Computed values

Re(0001) bonded to sinoite-type Si2N2O(110) by r²SCAN+rVV10 -> interlayer distance at the interface 1.95 Å
Fe(110) on WO3(010) (monoclinic tungsten trioxide structure) by r²SCAN+rVV10 -> interlayer distance at the interface 0.77 Å
Pd(001) on SrF2(110) (fluorite structure) by r²SCAN+rVV10 -> interlayer distance at the interface 2.50 Å
RuAl(110) bonded to V-terminated 211 MAX-type V2AlC(0001) by r²SCAN+rVV10 -> interlayer distance at the interface 2.24 Å
Cu(001) bonded to berlinite-type GaPO4(01−12) by r²SCAN+rVV10 -> interlayer distance at the interface 1.54 Å
Cr(110) bonded to B-type pentoxide-type Nb2O5(100) by r²SCAN+rVV10 -> interlayer distance at the interface 1.31 Å
Al(111) bonded to CrB-type NbB(010) by r²SCAN+rVV10 -> interlayer distance at the interface 2.03 Å
Pb(001) on TiO2(100) (rutile structure) by r²SCAN+rVV10 -> interlayer distance at the interface 2.71 Å
V(110) on LaInO3(100) (orthorhombic perovskite structure) by r²SCAN+rVV10 -> interlayer distance at the interface 1.31 Å
Pd(111) bonded to C(001) (diamond type) by r²SCAN+rVV10 -> interlayer distance at the interface 1.90 Å
Pb(111) bonded to wurtzite-type ZnO(11−20) by r²SCAN+rVV10 -> interlayer distance at the interface 2.50 Å
CoAl(110) bonded to rock salt-type LiCl(001) by r²SCAN+rVV10 -> interlayer distance at the interface 2.65 Å